- ordered Hf0.25Zr0.75N in R-3m, (10-11) surface plane, top layer a half layer of Zr, then N, Zr, N and Hf: r²SCAN direction-averaged surface stress (tensile positive) -0.3 N/m
- MoCr2MnAl2 in P4mm, (100) surface, ending in half a plane of CrMnAl over MoCrAl: r²SCAN direction-averaged surface stress (tensile positive) 2.0 N/m
- Sr3RhTi2O9 in P-3m1, (0001) surface plane, top layer a half layer of Rh, then SrO3: r²SCAN direction-averaged surface stress (tensile positive) -2.5 N/m
- stannite Ag2CdSnS4, (102) surface plane, top layer Ag2CdSnS4, then Ag2CdSnS4: r2SCAN+rVV10 direction-averaged surface stress (tensile positive) 0.4 N/m
- Fe2P-type Pt2Ge, (10-10) surface plane, top layer Pt, then Ge, Pt and Pt2Ge: r²SCAN direction-averaged surface stress (tensile positive) 2.5 N/m
- La2Fe2O7 in Fd-3m, (110) surface, ending in half a plane of O over half a plane of LaFe, half a plane of O and LaFeO3: r²SCAN direction-averaged surface stress (tensile positive) 1.1 N/m
- NaAlGe in P4/nmm, (100) surface, ending in NaAlGe over NaAlGe: r²SCAN direction-averaged surface stress (tensile positive) 0.3 N/m
- YVOSe2 in C2/m, (20-1) surface plane, top layer a half layer of V, then Se: r²SCAN direction-averaged surface stress (tensile positive) -0.2 N/m
- Ca2Fe2Ge2C in C2/m, (100) surface plane, top layer a half layer of C, then Ca: r²SCAN direction-averaged surface stress (tensile positive) 0.8 N/m
- L21 Zr2TiAl, (110) surface plane, top layer Zr2TiAl, then Zr2TiAl: r²SCAN direction-averaged surface stress (tensile positive) 1.4 N/m
- indium monosulfide (InS) in I4/mmm, (110) surface plane, top layer InS, then InS: r²SCAN direction-averaged surface stress (tensile positive) 0.5 N/m
- TiNb5C4 in C2/m, (100) surface plane, top layer Nb2C, then TiNbC2: r²SCAN direction-averaged surface stress (tensile positive) 2.2 N/m
- ordered Hg0.5Cd0.5Te in Pmn21, (100) surface plane, top layer HgCdTe2, then HgCdTe2: r2SCAN+rVV10 direction-averaged surface stress (tensile positive) 0.3 N/m
- ordered Cd0.5Zn0.5S in P-4m2, (001) surface plane, top layer a half layer of Zn, then S: r²SCAN direction-averaged surface stress (tensile positive) -0.4 N/m
- NiCu3 in Pm-3m, (111) surface plane, top layer NiCu3, then NiCu3: r²SCAN direction-averaged surface stress (tensile positive) 2.0 N/m
- ErCd3 in Cmcm, (001) surface plane, top layer ErCd3, then ErCd3: r²SCAN direction-averaged surface stress (tensile positive) 1.9 N/m
- C15H12CoN6O3 in P-1, (100) surface plane, top layer N (out of CNH2), then N, C (out of C3NH), C, C, 2 C, H, C2NH (out of C3NH), C, C, NH, CH2 (out of CNH2) and H: r2SCAN+rVV10 direction-averaged surface stress (tensile positive) -0.1 N/m
- LaRhSn2 in Cmcm, (131) surface plane, top layer Rh, then Sn: r²SCAN direction-averaged surface stress (tensile positive) 0.7 N/m
- Ti3S4 in P63/m, (11-20) surface, ending in half a plane of S over Ti: r²SCAN direction-averaged surface stress (tensile positive) 1.6 N/m
- LaAlSi2 in P-3m1, (0001) surface, ending in Al over Si: r²SCAN direction-averaged surface stress (tensile positive) 0.3 N/m
- cesium selenocyanate (CsSeCN) in Pnma, (001) surface plane, top layer Se, then Cs: r2SCAN+rVV10 direction-averaged surface stress (tensile positive) 0.0 N/m
- HgSn3SbP in P21/m, (10-1) surface plane, top layer Hg, then Sn: r2SCAN+rVV10 direction-averaged surface stress (tensile positive) -0.5 N/m
- Pr2Co2I in P63/mmc, (10-11) surface, ending in Pr over Co, Co, Pr and I: r2SCAN+rVV10 direction-averaged surface stress (tensile positive) 0.5 N/m
- Mg3ZnIn2 in P4/mmm, (100) surface, ending in half a plane of ZnIn2 over 3 Mg: r²SCAN direction-averaged surface stress (tensile positive) 0.8 N/m